DFT results

Q: What does HSE06 on r2SCAN geometries give for GaN (P63mc) with Bi on 6.25% of the N sites (2.7×10²¹ cm⁻³) (periodic array of neutral dopants, at the undoped r2SCAN lattice, no spin-orbit coupling) (remark: not checked against measurements)?
A: The calculated mean energy of the third-lowest impurity band in the gap (above the valence band edge) is 2.26 eV, the calculated bottom of the third-lowest impurity band in the gap (above the valence band edge) is 1.36 eV, the calculated top of the third-lowest impurity band in the gap (above the valence band edge) is 2.94 eV, the filling of the third-lowest impurity band in the gap is 100 %, the share on Bi of the third-lowest impurity band in the gap is 38 % and the share on Bi's neighbors of the third-lowest impurity band in the gap is 24 %.